crystal, system, functional, remark, result
Pb(111)/CaF2(111) stack, -, r2SCAN+rVV10 with HSE06 band edges, -, electron barrier height 3.66 eV
Al(111)/AlF3(10−10) stack, -, r2SCAN+rVV10 with HSE06 band edges, -, electron barrier height 1.82 eV
Y3Au2 contact on SiGe(110), -, r²SCAN, -, interfacial energy γ -0.69 J/m2
film of NbPd3(112) on YH2(111), -, r2SCAN+rVV10, -, W_sep 2.48 J/m2; shortest nearest-neighbour distance across the interface 1.90 Å; contact potential difference 2.03 eV
Pm-3m LaPb3(100) on Fm-3m AgCl(100), -, r2SCAN+rVV10 with HSE06 band edges, this method failed a lab check: a barrier's change between two metals on one substrate, electron barrier height 0.22 eV; hole barrier height 2.14 eV
abrupt SiO2/Si(001) interface containing interstitial lithium, at a coverage of 1.69 × 10¹⁴ atoms cm⁻², r²SCAN, includes band bending; a lone dopant may differ; an idealized interface; this method failed its lab check, dopant-induced potential step at the SiO2/Si interface (positive when SiO2 bands rise relative to Si) -2.29 eV
substitutional S on the N site at the TiN(111)/GaN(10-10) interface, at a coverage of 3.03 × 10¹⁴ atoms cm⁻², HSE, the contact is strongly strained; a lone dopant may differ; an idealized interface; the same calculation in r2SCAN failed its lab check on Si and Ge, "site energy when replacing nitrogen in the interior of GaN, with the main interface site taken as zero 2.50 eV; relative energy (substituting for N in atomic layer 3 of GaN, vs. main interface site) 0.87 eV; energy of the N-site substitutional defect in the first atomic layer on the GaN side, relative to the primary interface site 0.00 eV; site energy when replacing nitrogen in the interior of TiN, with the main interface site taken as zero 1.75 eV"
film of Al2Sr2O5 on 4H-SiC, -, r2SCAN with hybrid band edges, a learned potential made the glass; this method failed a lab check: barrier for electrons, electron tunneling barrier 0.738 eV
Pd(001) on TiSi2(010) (C49 structure), -, r2SCAN+rVV10, -, interface distance d_int 1.19 Å
Cu2HgSiTe4(001) on top of SrTiO3(100), -, r2SCAN+rVV10 with HSE06 band edges, -, E_v(Cu2HgSiTe4) - E_v(SrTiO3) 1.70 eV; E_c(Cu2HgSiTe4) - E_c(SrTiO3) -0.94 eV
film of PbS(100) on Sc2O3(100), -, r2SCAN+rVV10, -, W_sep 1.18 J/m2; shortest nearest-neighbour distance across the interface 2.21 Å; interfacial dipole 1.35 eV
"GaSb0.875As0.125–AlSb heterointerface, (001) orientation, at the in-plane lattice constant of GaSb", -, HSE06 + spin-orbit coupling, -, E_c(AlSb) - E_c(GaSb0.875As0.125) 0.592 eV; E_v(GaSb0.875As0.125) - E_v(AlSb) 0.426 eV; computed band gap of GaSb0.875As0.125 0.438 eV; computed band gap of AlSb 1.456 eV
crystalline Ta3ScN4/Al2O3 gate stack, -, r2SCAN with HSE06 band edges, a learned potential made the glass; doubtful, hole barrier height 4.02 eV
film of cubic LaAlO3(110) (distorted by relaxation) on RuAl(110), -, r2SCAN+rVV10, this method missed its lab check, bulk static ε_r of the film material along the surface normal 29.5; electronic contribution to the film material's bulk dielectric constant along the normal 4.48
ScS(100)/Cu2SiS3(010) Schottky contact, -, r2SCAN+rVV10 with HSE06 band edges, this method failed a lab check: a barrier's change between two metals on one substrate, electron barrier height 1.26 eV; hole barrier height 1.24 eV
a-SiO2/mostly crystalline HfO2 interface with a 75/25 Lu/Nb mixed-oxide layer, -, r²SCAN, a learned potential made the glass, Vth change -0.088 V; added stack thickness Δt 2.708 Å; (E − E_crystalline oxide) per cation 0.085 eV
film of Si2CN4(100) on HgCdO2(11-1), -, r2SCAN+rVV10, -, W_sep 1.45 J/m2; shortest nearest-neighbour distance across the interface 1.69 Å; interfacial dipole 1.80 eV
amorphous Ga2Hf2O7 on GaAs, -, r2SCAN with hybrid band edges, a learned potential made the glass; this method failed its lab check, electron tunneling barrier 1.384 eV; hole tunneling barrier 2.981 eV
film of Pt5Se4(001) on Si(110), -, r2SCAN+rVV10, -, shortest nearest-neighbour distance across the interface 2.38 Å; interfacial dipole 0.43 eV
film of Cu2O(111) on HfS2(0001), -, r2SCAN+rVV10, -, W_sep 0.72 J/m2; shortest nearest-neighbour distance across the interface 2.23 Å; interfacial dipole -0.39 eV
Fm-3m ZrO2(111) on Fm-3m PbS(100), -, r2SCAN+rVV10 with HSE06 band edges, -, E_v(ZrO2) - E_v(PbS) -2.92 eV
film of TiSi(110) on ZrSi2(001), -, r2SCAN+rVV10, -, W_sep 2.24 J/m2; shortest nearest-neighbour distance across the interface 2.34 Å; contact potential difference -0.32 eV
HfSi contact on diamond(100), -, r2SCAN with HSE06 band edges, this method failed its lab check, electron barrier height 3.82 eV; hole barrier height 1.47 eV
V3B4(112)/Bi2Se3(0001) Schottky contact, -, r2SCAN+rVV10 with HSE06 band edges, this method failed a lab check: a barrier's change between two metals on one substrate, hole barrier height 0.86 eV
P4132 Mo3Al2C(100) on I-42d MgGeAs2(110), -, r2SCAN+rVV10 with HSE06 band edges, this method failed a lab check: a barrier's change between two metals on one substrate, electron barrier height 0.83 eV; hole barrier height 0.68 eV
amorphous HfO2 on monolayer MoSe2, -, r²SCAN, a learned potential made the glass; this method failed its lab check, mass density of the insulator 8.912 g cm⁻³; optical dielectric constant of the insulator 4.128
TiGe2 contact on CdS(000-1), -, r²SCAN, -, interfacial energy γ 0.27 J/m2
K2PdCl4(201) on top of AlInAs2(100) [zincblende (110)], -, r2SCAN+rVV10 with HSE06 band edges, -, E_v(K2PdCl4) - E_v(AlInAs2) -2.61 eV; E_c(K2PdCl4) - E_c(AlInAs2) -0.96 eV
film of Hf3Al3C5(0001) on trigonal La2O3(0001), -, r2SCAN+rVV10, this method failed a lab check: work of separation, W_sep 1.41 J/m2
MgTe(10-10) on top of Cu2ZnSiS4(010), -, r2SCAN+rVV10 with HSE06 band edges, -, E_v(MgTe) - E_v(Cu2ZnSiS4) 0.15 eV; E_c(MgTe) - E_c(Cu2ZnSiS4) 0.56 eV
Rh(001)/LiTaO3(10−10) stack, -, r2SCAN+rVV10, this method failed a lab check: a work of adhesion's change between two substrates, W_sep 1.47 J/m2; adhesion energy W_ad (capped at twice the metal's surface energy) 1.47 J/m2; wetting angle 121 °
AlSb(111)B on top of NiTiO3(0001), -, r2SCAN+rVV10 with HSE06 band edges, -, E_v(AlSb) - E_v(NiTiO3) 2.66 eV; E_c(AlSb) - E_c(NiTiO3) 0.04 eV